aqueous oxidation of the Si-H bond of SiH(NH2)2-H (a cluster model of hydrogen-rich nitride or polysilazane) by peracetic acid, microsolvated by 3 additional H2O, c(etchant) = 1 mol/L, oxidation in multiple steps by PBE0-D3(BJ)/SMD//B3LYP-D4 (remark: this method missed its lab check; probably overstates the barrier, as another protonated group would leave first) → effective activation Gibbs energy at 25 °C (maximum rise above the lowest preceding minimum, reactants included) 41.8 kJ/mol, log10 k (Eyring, per bond, k in s⁻¹, 25 °C, 1 M etchant) 5.5
single Nb atom adsorbed on Pd(100) by transition-state theory on RPBE with PBEsol's prefactor (remark: the same calculation in r2SCAN+rVV10 missed its lab check on barriers; the adatom is metastable, as it's lower once it enters or rearranges the surface; the program warned about an electronic state; the slab's magnetism may be an artefact; the prefactor is assumed, and may be tenfold off; only a scale, as the barrier is under 3 kT) → kex per path, adatom ↔ surface atom (T = 400 °C) 2.4e+11 s⁻¹